First-principles data

CrB-type YGe (Cmcm), dilute Ga solute by DFT-r2SCAN (remark: it replaces Ge; with a chemical potential of -0.73 eV for the replaced atom) => heat of solution from its element -0.54 eV
hexagonal Pd2Si (#189), dilute Mn solute by DFT-r2SCAN (remark: it replaces Pd; with a chemical potential of -1.02 eV for the replaced atom) => heat of solution from its element -0.52 eV
B33 TiNi (Cmcm), dilute V solute by DFT-r2SCAN (remark: it replaces Ti; with a chemical potential of -0.27 eV for the replaced atom) => heat of solution from its element 0.47 eV
orthorhombic CrB4 (#58), dilute Sr at the Cr position (Sr_Cr) by DFT-r2SCAN (remark: with a chemical potential of -1.36 eV for the replaced atom) => heat of solution from its element 10.09 eV
tetragonal Ce2PtIn8 (#123), dilute Sn solute by DFT-r2SCAN (remark: it replaces In; with a chemical potential of -0.26 eV for the replaced atom) => heat of solution from its element -0.32 eV
RuO2 (P42/mnm), dilute In solute by DFT-r2SCAN (remark: it replaces Ru; with a chemical potential of -1.38 eV for the replaced atom) => heat of solution from its element -1.97 eV
monoclinic Ni3Sn4 (#12), dilute Pd solute by DFT-r2SCAN (remark: it replaces Ni; with a chemical potential of -0.42 eV for the replaced atom) => heat of solution from its element -0.95 eV
tetragonal YPd2Ge2 (#139), dilute Ga solute by DFT-r2SCAN (remark: it replaces Ge; with a chemical potential of -0.35 eV for the replaced atom) => heat of solution from its element -0.35 eV
orthorhombic WFeB (#62), dilute O at the B position (O_B) by DFT-r2SCAN (remark: with a chemical potential of -0.95 eV for the replaced atom) => heat of solution from its element 0.60 eV
orthorhombic PtSi, dilute Co solute by DFT-r2SCAN (remark: it replaces Pt; with a chemical potential of -1.38 eV for the replaced atom) => heat of solution from its element -0.99 eV
D022 TiAl3 (I4/mmm), dilute W solute by DFT-r2SCAN (remark: it replaces Ti; with a chemical potential of -1.72 eV for the replaced atom) => heat of solution from its element -1.03 eV
orthorhombic Ti4BN2 (#63), dilute Ir solute by DFT-r2SCAN (remark: it replaces B; with a chemical potential of -1.49 eV for the replaced atom) => heat of solution from its element 0.20 eV
tetragonal MnPt (#123), dilute Se solute by DFT-r2SCAN (remark: it replaces Pt; with a chemical potential of -1.32 eV for the replaced atom) => heat of solution from its element 1.79 eV
A15 V3Si (Pm-3n), dilute P solute by DFT-r2SCAN (remark: it replaces Si; with a chemical potential of -1.87 eV for the replaced atom) => heat of solution from its element -2.69 eV
NiPd2Te2 (Ibam), dilute Si solute by DFT-r2SCAN (remark: it replaces Te; with a chemical potential of -0.4 eV for the replaced atom) => heat of solution from its element -0.61 eV
Pt2Si (I4/mmm), dilute Se solute by DFT-r2SCAN (remark: it replaces Si; with a chemical potential of -1.88 eV for the replaced atom) => heat of solution from its element 1.64 eV
W2C (Pbcn), dilute Ta solute on W's site by DFT-r2SCAN (remark: with a chemical potential of 0.0 eV for the replaced atom) => heat of solution from its element -1.17 eV
cubic La6Pd13Zn4 (#229), dilute Ca solute by DFT-r2SCAN (remark: it replaces La; with a chemical potential of -1.28 eV for the replaced atom) => heat of solution from its element -0.85 eV
rocksalt ScSe, dilute Mn solute by DFT-r2SCAN (remark: it replaces Se; with a chemical potential of -3.57 eV for the replaced atom) => heat of solution from its element 0.43 eV
Hf5Al3N (P63/mcm), dilute Nb solute by DFT-r2SCAN (remark: it replaces Hf; with a chemical potential of -0.28 eV for the replaced atom) => heat of solution from its element -0.43 eV
V5Si3 (I4/mcm), dilute B solute on Si's site by DFT-r2SCAN (remark: with a chemical potential of -1.19 eV for the replaced atom) => heat of solution from its element -0.99 eV
hexagonal Mn3Sn (#194), dilute S solute by DFT-r2SCAN (remark: it replaces Mn; with a chemical potential of 0.0 eV for the replaced atom) => heat of solution from its element -0.51 eV
hexagonal Co2Al5 (#194), dilute Fe solute by DFT-r2SCAN (remark: it replaces Co; with a chemical potential of -1.24 eV for the replaced atom) => heat of solution from its element -0.49 eV
tetragonal DyRu2Si2 (#139), dilute P solute by DFT-r2SCAN (remark: it replaces Si; with a chemical potential of -1.92 eV for the replaced atom) => heat of solution from its element -2.73 eV